DFT results

DFT-PBEsol run on HfSiO4 [I41md] (remark: doubtful: the cell and its end members may not have kept one structure) finished: energy of mixing from HfO2 and SiO2 in the P42/mnm structure = 158.8 meV/atom